Computed values

crystal & space group & case & theory & remark & result \\
\hline
amorphous In-Ga oxide (In:Ga = 2:1) & - & O atom (bonded to 3 In and 1 Ga; 3.12 Å from the defect) at interstitial H (charge -1; as H on metal; nearest metals In at 1.8 Å, In at 1.9 Å, In at 2.9 Å, In at 3.0 Å and Ga at 3.7 Å) & r²SCAN & such values missed their lab check; a learned potential made the glass; usually not the lowest form at this charge & ¹⁷O QCC (C_Q) -2.70 MHz; quadrupolar asymmetry 0.68 \\
molybdenum disilicide & I4/mmm & molybdenum–silicon divacancy & GGA-PBEsol & not checked against measurements; may not be converged with the cell's size & binding energy of the complex for Si vacancy and Mo vacancy (positive = bound) 0.59 eV \\
InGaZnO$_4$ in the amorphous state & - & O atom (bonded to 2 Ga and 1 Zn; 3.20 Å from the defect) at an O vacancy with one H 2.2 Å away (charge -1; as H on metal; the missing O was bonded to 1 Ga and 2 Zn; the metals nearest to the vacant site are Zn at 1.6 Å, Ga at 1.7 Å, Zn at 1.7 Å, Zn at 2.7 Å and Zn at 3.3 Å) & r²SCAN & such values missed their lab check; a learned potential made the glass; it may ionize in a larger cell; metals trap two of the electrons, and in HSE06 such forms are almost never as stable as charge +1 & ¹⁷O QCC (C_Q) 5.10 MHz; quadrupolar asymmetry 0.55 \\
HfO$_2$ in the orthorhombic Pbcn structure with 6.25% Mg and 12.5% Nb substitution on the cation sublattice & - & zero stress, one Hf$_{26}$Nb$_4$Mg$_2$O$_{64}$ special quasirandom structure (SQS) & r²SCAN+rVV10 & - & effective coordination number of niobium 5.5; mean interatomic distance from Nb to its bonded neighbors 1.979 Å; effective coordination number of hafnium 5.7; mean interatomic distance from Hf to its bonded neighbors 2.076 Å; effective coordination number of magnesium 5.8; mean interatomic distance from Mg to its bonded neighbors 2.103 Å \\
α-cristobalite SiO$_2$(101) with a single-silanol density of 4.9 nm⁻² & - & band of the Si-O stretch of OH bonded to Hf and Si (one mode per cell) at the reacting site after the step Ge-O-H* + HfCl4 → Ge-O-HfCl3* + HCl (earlier: GeCl4 binds at O-H and loses Cl as HCl, then H2O replaces the grafted group's Cl with OH, releasing HCl (three times)), simulation cell of 1.6 nm² & rev-vdW-DF2 & the product may have lower forms & mean bond length ⟨r⟩ of the stretching bonds 1.707 Å \\
the reaction NH3* + F* → NH2* + HF* on Ru(0001) precovered with 11.8 F per nm² & - & 1.02 nm² cell & RPBE//rev-vdW-DF2 & it binds differently on the clean surface & transition-state destabilisation relative to the clean surface, both energies referenced to the gas (positive = less stable) 0.92 eV \\
a-HfO$_2$ on monolayer WS$_2$ & - & Hf atom (bonded to 5 O at 1.92 to 2.17 Å; 2.3 Å from the defect's centre; 6.7 Å into the amorphous HfO2 from the interface) at an O vacancy (charge 0; 5.2 Å into the amorphous HfO2 from the interface) in a stack & HSE06 on HSE06+D3(BJ) geometries & one small model of the interface & IAO-derived net atomic charge q(Hf) in the ground state 1.40 e \\
HfSiO4 & I41/amd & Y on Hf's site next to a vacancy of O, in its lowest form at each charge & HSE & not checked against measurements & min eig(P$_{ij}$), elastic dipole tensor, q = -1, E$_F$ − E$_{VBM}$ = 0 (positive for expansion) 3.1 eV; intermediate principal value of the elastic dipole tensor (positive = expansive) for charge state -1, Fermi level at the VBM 8.2 eV; largest eigenvalue of the defect force-dipole tensor at charge -1, with the Fermi level at the valence band edge (positive when the defect expands the lattice) 8.9 eV \\
HZO & Cmmm & Co at an interstitial site (Co$_{i}$) & r²SCAN with HSE06 band edges & a lower state may be missing; such peaks were too low in GaN & E$_{em}$ (radiative h⁺ capture, initial charge +1) 1.85 eV \\
bare TiN(100) & - & Ti atom (bonded to 4 F, and to N of the surface) of intact adsorbed TiF4, coverage 0.86 per nm² & r²SCAN on r²SCAN+rVV10 geometries & - & ground-state q$_{Bader}$(Ti) 2.06 e; Bader charge on Ti in the core-hole state, including the charge of the hole 1.71 e; gain in QTAIM electron population of the adsorbate due to the core hole (exaggerates the charge transfer) 1.28 \\
Sb-for-Si substitution at the coincidence interface of N-terminated wurtzite AlN(000$\bar{1}$) on tetragonal MoSi$_2$(110) & - & areal solute density 1/0.71 nm⁻², commensurate 4:9 surface cells, θ = 0.1°, ε(AlN) = -2.8%, -3.1% & GGA-PBEsol & not checked against measurements; an idealized interface, with no sites tried inside the AlN & E$_{seg}$,min (from a substitutional site in bulk MoSi$_2$, negative if bound) -1.09 eV \\
alpha-gallium oxide & - & Al at an interstitial site (Al$_{i}$), charge state +3, free-carrier scattering neglected, directionally averaged & HSE06 (partly with r²SCAN force constants) + T-matrix and Boltzmann transport & the same calculation in r2SCAN missed its lab check on dopants that give free carriers; the defect's scattering is probably a little low & defect density threshold for 10% suppression of κ$_{ph}$ at room temperature 2.6e+19 cm⁻³; defect density threshold for 50% suppression of κ$_{ph}$ at room temperature 4.7e+20 cm⁻³ \\